{"compound": "intrinsic SF on (111) in a disordered face-centred cubic Au0.5Pd0.5 alloy", "system": "in the absence of segregation", "method": "DFT (r2SCAN)", "remark": "this method missed its lab check", "fault energy [mJ/m²]": 107}
{"compound": "GaP", "space_group": "F-43m", "system": "antiphase boundary on (110), after sliding sideways from the ideal structure, under 2% tensile biaxial strain in the plane", "method": "DFT (r2SCAN)", "remark": "not checked against measurements", "fault energy [mJ/m²]": 547}
{"compound": "TiAl", "space_group": "P4/mmm", "system": "APB on (100), 1/2[011] translation across the fault plane", "method": "LDA on r2SCAN geometries", "remark": "the same calculation in r2SCAN missed its lab check", "fault energy [mJ/m²]": 325}
{"compound": "Hf", "space_group": "P63/mmc", "system": "inclusion of four cubically stacked layers on (0001), both faces together", "method": "RPBE on r2SCAN geometries", "remark": "not checked against measurements", "fault energy [mJ/m²]": 560}
{"compound": "Au", "space_group": "Fm-3m", "system": "four-layer hexagonal inclusion on (111), for the pair of bounding faces", "method": "DFT (r2SCAN)", "remark": "not checked against measurements", "fault energy [mJ/m²]": 64.0, "fault energy before relaxation [mJ/m²]": 73.2}
{"compound": "Cu3Au", "space_group": "Pm-3m", "system": "superlattice intrinsic stacking fault on the (111) plane, offset by 1/3[-1-12], ε⊥ = −3% (compressive), with the work term at fixed normal stress", "method": "LDA on r2SCAN geometries", "remark": "the same calculation in r2SCAN missed its lab check", "fault energy [mJ/m²]": 90.9}
{"compound": "ZnTe", "space_group": "F-43m", "system": "coherent twin boundary on (111), a rotation twin, with 2×10²⁰ free electrons per cm³", "method": "DFT (r2SCAN)", "remark": "not checked against measurements", "fault energy [mJ/m²]": 11.8}
{"compound": "AlP", "space_group": "F-43m", "system": "four-layer hexagonal inclusion on (111), for the pair of bounding faces", "method": "LDA on r2SCAN geometries", "remark": "not checked against measurements", "fault energy [mJ/m²]": 31.6}
{"compound": "RhAl", "space_group": "Pm-3m", "system": "APB on (110), offset by 1/2[1-11], then slid in plane from the ideal geometry, ε⊥ = 3% (tensile), with the work term at fixed normal stress", "method": "RPBE on r2SCAN geometries", "remark": "the same calculation in r2SCAN missed its lab check", "fault energy [mJ/m²]": 379}
{"compound": "Cu3Pt", "space_group": "Pm-3m", "system": "CTB on (111)", "method": "LDA on r2SCAN geometries", "remark": "not checked against measurements", "fault energy [mJ/m²]": 19.7}
{"compound": "InAs", "space_group": "F-43m", "system": "CTB on (111), rotation twin, 3% tensile strain normal to the plane, including the work done against that constant stress", "method": "DFT (r2SCAN)", "remark": "not checked against measurements", "fault energy [mJ/m²]": 11.8}
{"compound": "Zr", "space_group": "P63/mmc", "system": "I2 stacking fault on (0001), under 3% tensile strain along the plane's normal, counting the work against that constant stress", "method": "RPBE on r2SCAN geometries", "remark": "not checked against measurements", "fault energy [mJ/m²]": 215}